Formula, Symmetry, System, Method, Result
TiO2(101) [I41/amd]/Au2O3(010) [Fdd2] interface, -, -, r2SCAN+rVV10 with HSE06 band edges, valence band discontinuity ΔE_v (positive if higher in TiO2) -0.898 eV; conduction band discontinuity ΔE_c (positive if higher in TiO2) 0.194 eV
Ba3SnO(110) [Pm-3m]/ZrB2(10-11) [P6/mmm] junction, -, -, r2SCAN+rVV10, interfacial work of separation 1.13 J/m²; minimum distance across the interface d_min 2.76 angstrom; contact potential difference (CPD) -2.45 eV
"LiF(100) [Fm-3m]/CuAlO2(11-20) [R-3m] junction, coincidence cell 2", -, -, r2SCAN+rVV10, interfacial work of separation 0.822 J/m²; minimum distance across the interface d_min 1.82 angstrom; interface dipole potential -0.959 eV
MgPd11P2, P4/mmm, (114) surface, r2SCAN meta-GGA, surface energy 1.38 J/m²
Zr(0001)/ThO2(111), -, -, r2SCAN+rVV10, interfacial spacing d 1.27 angstrom
Al host with Sr solute at T = 600 K, -, -, r2SCAN meta-GGA, free energy of grain boundary segregation -1.68 eV; lowest site segregation energy ΔE_seg -2.55 eV; volume increase per atom of solute in solid solution 25.8 Å^3
SnO2(100) [P42/mnm]/SrSi6N8(100) [Imm2] junction, -, -, r2SCAN+rVV10, interfacial work of separation 3.56 J/m²; minimum distance across the interface d_min 1.61 angstrom; interface dipole potential 0.474 eV
"Cu2ZnGeS4(103) [I-42m]/CuGaS2(103) [I-42d] junction, coincidence cell 2", -, -, r2SCAN+rVV10, interfacial work of separation 1.68 J/m²; minimum distance across the interface d_min 2.25 angstrom; interface dipole potential -0.711 eV